First-principles data

PBEsol gives Bi2InS4I in C2/m, monoclinic (biaxially strained by -3% in the (001) plane) a harmonic average of the effective mass of holes over crystal directions of 0.582 m0, a total energy per atom referenced to zero strain of 12.67 meV/atom and a mean in-plane stress σ_∥ (positive = tensile) of -2.560 GPa.
AM05 gives Pb2BO3Br in P321 a harmonic average of the effective mass of holes over crystal directions of 1.063 m0, a G_H of 12.77 GPa, a VRH Young's modulus of 33.33 GPa, a C11 of 66.21 GPa and a C12 of 38.72 GPa.
r2SCAN predicts that cubic Bi2Sn2O7 (biaxially strained by +1% in the (110) plane) (remark: doubtful) has a harmonic average of the effective mass of holes over crystal directions of 3.194 m0.
optB88-vdW predicts that Mg2GeO4 in Fd-3m, cubic has a harmonic average of the effective mass of holes over crystal directions of 0.895 m0.
rev-vdW-DF2 predicts that In2Se5 in Cc, monoclinic has a harmonic average of the effective mass of holes over crystal directions of 1.021 m0.
rev-vdW-DF2 gives ScHOSe in Cmc21, orthorhombic a harmonic average of the effective mass of holes over crystal directions of 0.731 m0.
EV93 predicts that C6H22Br4N2Sn in P-1, triclinic (under an applied pressure of 4 GPa) has a harmonic average of the effective mass of holes over crystal directions of 2.423 m0.
r²SCAN+D3(BJ) predicts that Kr in Im-3m (remark: doubtful: two programs disagree under rVV10) has a harmonic average of the effective mass of holes over crystal directions of 2.154 m0.
rVV10 predicts that C5FeS5 in C2/c, monoclinic (under an applied pressure of 2 GPa) has a harmonic average of the effective mass of holes over crystal directions of 1.740 m0.
mTASK predicts that B6As5Sb in Cm has a harmonic average of the effective mass of holes over crystal directions of 0.200 m0.
PBEsol gives kyanite (Al2SiO5) in P-1 (-3.6% biaxial strain in the (100) plane) a harmonic average of the effective mass of holes over crystal directions of 2.019 m0 and a mean in-plane stress σ_∥ (positive = tensile) of -16.14 GPa.
PBEsol gives YSbCu2Te4 in P2/m, monoclinic (remark: doubtful) a harmonic average of the effective mass of holes over crystal directions of 0.499 m0.
AM05 gives BaHfPb2O6 in F-43m, cubic (remark: doubtful) a harmonic average of the effective mass of holes over crystal directions of 1.464 m0.
r2SCAN predicts that Au2MgSiS3Se in Cm has a harmonic average of the effective mass of holes over crystal directions of 0.479 m0 and a median ħω of optical transitions of 5.368 eV.
OFR2 predicts that Na2YSbO4 in P2/m, monoclinic has a harmonic average of the effective mass of holes over crystal directions of 0.965 m0.
PBEsol gives chalcopyrite CdSiAs2 in I-42d a harmonic average of the effective mass of holes over crystal directions of 0.106 m0, a G_H of 32.45 GPa, a VRH Young's modulus of 83.85 GPa, a C11 of 100.7 GPa and a C12 of 50.62 GPa.